clean Si0.5Ge0.5(100)-p(2×2) with buckled dimers, surface Si atom (bonded to 3 Si and Ge, and to Ru of the adsorbate; 1.7 Å below the adsorbate-free surface's top heavy atom) beside intact adsorbed Ru(EtCp)2, coverage 0.82 × 10¹⁴ cm⁻²
functional: r2SCAN+rVV10
remark: one random arrangement of the alloy; partly dissociated, with a bond stretched by over 18%
d_min(Si–Si): 2.38 Å
max. Si-Si bond distance: 2.39 Å
Si–Ge bond length: 2.40 Å
distance from surface Si to the bonded Ru atom of the adsorbate: 2.60 Å

unpassivated Si(111) surface in the 2×2 adatom–rest-atom structure, surface Si atom (bonded to 3 Si, and to S of the adsorbate; 0.2 Å above the adsorbate-free surface's top heavy atom) beside reacted H2S (split into SH (on Si) and H (on Si)), coverage 0.65 × 10¹⁴ cm⁻²
functional: r2SCAN+rVV10
remark: the real surface's full reconstruction is left out; other products may be lower
d_min(Si–Si): 2.45 Å
max. Si-Si bond distance: 2.47 Å
distance from surface Si to the bonded S atom of the adsorbate: 2.15 Å